Simulation summary

formula, symmetry, case, theory, result
monoclinic PbSnSSe, P2/m, "(010) biaxial strain, ε_∥ = +1.6%, ε_⊥ = 0", r²SCAN, mean nearest-neighbor separation 3.008 Å; shortest bond length from S to its first coordination sphere 2.993 Å; distance from sulfur to the furthest atom in its first coordination sphere 3.080 Å
hexagonal SrMg5, P6/mmm, using the SrIn5 cell parameters, WC, density of electronic states g(E) within roughly 0.2 eV on either side of the Fermi level 0.502 states/eV per atom
rhombohedral V3Mo3Au2, R32, using the V3Mo3Ni2 cell parameters, PBEsol, lowest optical-branch frequency at the BZ center (negative for an imaginary mode) 108.2 cm-1
trigonal SrSnTeO6, P312, -, PBE0-1/3, calculated bandgap energy 6.42 eV